Computed values

Calculations on the (010) facet of orthorhombic Sr2GeO4 (Fddd, orthorhombic) (5.2 Å film) with HSE yield an EA of 2.23 eV. With vdW-DF3-opt1, we obtain for the (010) facet of monoclinic SrCaO4 (C2/m, monoclinic) (4.7 Å film) an EA of 1.72 eV. Calculations on the (100) facet of tetragonal Sr2OPo (P4/nmm, tetragonal) (9.6 Å film) with rev-vdW-DF2 yield an EA of 2.72 eV. Calculations on the (100) facet of K2NiF4-type Sr2RuO4 (7.7 Å film) with HISS+SOC (remark: doubtful) yield an EA of 3.18 eV. Calculations on a nanosheet of monoclinic Hf4SSe6Te (Cm, monoclinic) (2 layers) with vdW-DF2 yield an EA of 5.20 eV. With r2SCAN+D3(BJ), we obtain for the (110) surface of Ti2Pd2GaBi (I-42d) (4.3 Å film) an EA of 4.16 eV. With GGA-PBEsol, we obtain for the (11-20) facet of rhombohedral InNiO3 (R3c, rhombohedral) (7.8 Å film) an EA of 5.82 eV. With N12-SX, we obtain for the (100) facet of orthorhombic Zn2AlNO2 (Cmc21, orthorhombic) (4.7 Å film) an EA of 2.51 eV.